Simulation summary

Crystal, Space group, Theory, Remark, Result
Se6 Sn1 Te2, "C2/m, #12", r2SCAN+rVV10, -, E_exf per unit area 18.6 meV/Å^2; per-atom exfoliation energy 82 meV/atom; monolayer ionization energy 5.64 eV
Cu3 Sr2, "P-3m1, #164", r2SCAN+rVV10, -, E_exf per unit area 54.5 meV/Å^2; per-atom exfoliation energy 165 meV/atom; density of states D(E_F) of the free-standing layer 0.73 per eV per atom; monolayer WF 2.90 eV; monolayer thickness between outermost atomic centers 4.92 Å
Cl2 H1 Pa1, "R3m, #160", r2SCAN+rVV10, -, E_exf per unit area 14.3 meV/Å^2; per-atom exfoliation energy 45 meV/atom; monolayer WF 3.73 eV; net magnetic moment of the monolayer 2 μB per formula unit
Li2 Np1 O6 Pb2, "P-3, #147", r2SCAN+rVV10, -, E_exf per unit area 14.1 meV/Å^2; per-atom exfoliation energy 32 meV/atom; exfoliation energy from a more stable stacking 15.1 meV/Å^2; monolayer ionization energy 4.63 eV
Ga1 Ni1 Sr2, "R3m, #160", r2SCAN+rVV10, -, E_exf per unit area 43.4 meV/Å^2; per-atom exfoliation energy 167 meV/atom; density of states D(E_F) of the free-standing layer 0.90 per eV per atom; monolayer WF 2.84 eV; net magnetic moment of the monolayer 0.39 μB per formula unit
Bi1 Sc1 Te3, "R3m, #160", r2SCAN+rVV10, -, E_exf per unit area 22.6 meV/Å^2; per-atom exfoliation energy 71 meV/atom; work function difference ΔΦ between the two faces of the monolayer 1.19 eV; monolayer thickness between outermost atomic centers 7.18 Å
Br2 Cd1 Se6, "C2/m, #12", r2SCAN+rVV10, -, E_exf per unit area 19.9 meV/Å^2; per-atom exfoliation energy 83 meV/atom; monolayer ionization energy 5.76 eV; electron affinity of the monolayer 4.22 eV
Cd1 F4 In2, "I4/mmm, #139", r2SCAN+rVV10, -, E_exf per unit area 32.5 meV/Å^2; per-atom exfoliation energy 68 meV/atom; monolayer ionization energy 5.28 eV; electron affinity of the monolayer 3.24 eV
Ge1 Se2 Sn1, "Pmc2_1, #26", r2SCAN+rVV10, -, E_exf per unit area 32.5 meV/Å^2; per-atom exfoliation energy 147 meV/atom; work function difference ΔΦ between the two faces of the monolayer 0.39 eV
Cl3 Dy1, "Cmcm, #63", r2SCAN+rVV10, 4f levels left out, E_exf per unit area 15.8 meV/Å^2; per-atom exfoliation energy 63 meV/atom; monolayer ionization energy 7.93 eV; electron affinity of the monolayer 3.57 eV; monolayer thickness between outermost atomic centers 3.94 Å
C1 Cl1 Pa1, "C2/m, #12", r2SCAN+rVV10, -, E_exf per unit area 16.2 meV/Å^2; per-atom exfoliation energy 35 meV/atom; monolayer WF 4.06 eV; monolayer thickness between outermost atomic centers 6.37 Å; lattice strain on going from bulk to free-standing monolayer 0.0 %
C12H8MnN8, "P2_1, #4", r2SCAN+rVV10, -, E_exf per unit area 13.7 meV/Å^2; per-atom exfoliation energy 13 meV/atom; monolayer ionization energy 3.74 eV; electron affinity of the monolayer 1.88 eV
Nb3 Se8 V1, "R-3m, #166", r2SCAN+rVV10, -, E_exf per unit area 21.8 meV/Å^2; per-atom exfoliation energy 76 meV/atom; exfoliation energy from a more stable stacking 23.9 meV/Å^2; density of states D(E_F) of the free-standing layer 0.30 per eV per atom; monolayer WF 5.27 eV
As1 Ge1 S1, "Pnna, #52", r2SCAN+rVV10, -, E_exf per unit area 17.1 meV/Å^2; per-atom exfoliation energy 71 meV/atom; monolayer ionization energy 6.27 eV; electron affinity of the monolayer 3.65 eV
Cl6 Pa1 Pb1, "C2/m, #12", r2SCAN+rVV10, -, E_exf per unit area 11.4 meV/Å^2; per-atom exfoliation energy 66 meV/atom; monolayer ionization energy 5.34 eV
C4H10CoKN2O7, "P2/c, #13", r2SCAN+U+rVV10, -, E_exf per unit area 31.0 meV/Å^2; per-atom exfoliation energy 40 meV/atom; monolayer ionization energy 5.21 eV; electron affinity of the monolayer 1.33 eV; monolayer thickness between outermost atomic centers 8.79 Å
Ba1 Cu1 Ga1, "P-1, #2", r2SCAN+rVV10, -, E_exf per unit area 35.7 meV/Å^2; per-atom exfoliation energy 112 meV/atom; density of states D(E_F) of the free-standing layer 0.74 per eV per atom; monolayer WF 2.29 eV; monolayer thickness between outermost atomic centers 5.23 Å
Bi1 Ge1 Te3, "P2_1/m, #11", r2SCAN+rVV10, -, E_exf per unit area 21.9 meV/Å^2; per-atom exfoliation energy 66 meV/atom; exfoliation energy from a more stable stacking 22.6 meV/Å^2; density of states D(E_F) of the free-standing layer 0.34 per eV per atom; monolayer WF 5.15 eV
C22H24O16Sm2, "P-1, #2", r2SCAN+rVV10, 4f levels left out, E_exf per unit area 22.6 meV/Å^2; per-atom exfoliation energy 24 meV/atom; exfoliation energy of the unrelaxed monolayer 37.8 meV/Å^2; monolayer ionization energy 6.45 eV; electron affinity of the monolayer 2.47 eV
Cl8 Ga2 Na1 Pa1, "P2/m, #10", r2SCAN+rVV10, -, E_exf per unit area 7.0 meV/Å^2; per-atom exfoliation energy 43 meV/atom; exfoliation energy of the unrelaxed monolayer 11.6 meV/Å^2; exfoliation energy from a more stable stacking 7.9 meV/Å^2
Br1 Se1 Ta1, "C2/m, #12", r2SCAN+rVV10, -, E_exf per unit area 18.5 meV/Å^2; per-atom exfoliation energy 65 meV/atom; monolayer ionization energy 5.30 eV
O1 Pb1, "Cmcm, #63", r2SCAN+rVV10, -, E_exf per unit area 18.5 meV/Å^2; per-atom exfoliation energy 56 meV/atom; exfoliation energy from a more stable stacking 22.9 meV/Å^2
KC6O3NH2Cl2, "P-1, #2", r2SCAN+rVV10, -, E_exf per unit area 12.6 meV/Å^2; per-atom exfoliation energy 12 meV/atom; monolayer ionization energy 5.55 eV; electron affinity of the monolayer 4.06 eV; monolayer thickness between outermost atomic centers 14.03 Å
Br2 O2 Pb2 Zn1, "C2/m, #12", r2SCAN+rVV10, -, E_exf per unit area 25.4 meV/Å^2; per-atom exfoliation energy 81 meV/atom; monolayer ionization energy 5.95 eV